Computed values

Within SevenNet-0 (machine-learned potential), Pb2ZrTiO6 in Pmm2, #25 (+4.5% biaxial strain in the (001) plane, other dimensions held) (remark: doubtful: the cells may differ in a second way, such as a distortion that only some of them made, so their differences needn't come from the stated change) is found to have an energy relative to the unstrained structure of 40.23 meV per atom. A sheet of PbCl2 (+1% uniaxial strain along a shortest lattice vector) was studied in PBEsol, where its energy relative to the unstrained structure equals 0.144 meV per atom and its in-plane uniaxial stress (+ tensile, − compressive) equals 0.093 N/m. SiS2-type BeI2 (+0.8% uniaxial strain along [001]) was studied in MACE-MPA-0+D3(BJ) (machine-learned potential), where its energy relative to the unstrained structure equals 0.217 meV per atom and its uniaxial stress (+ tensile, − compressive) equals 0.255 GPa. Within SevenNet-0 (machine-learned potential), Cu2GaAlO4 in P-3m1, #164 (-0.5% uniaxial strain along [11-20]) is found to have an energy relative to the unstrained structure of 0.167 meV per atom and a uniaxial stress (+ tensile, − compressive) of -0.998 GPa.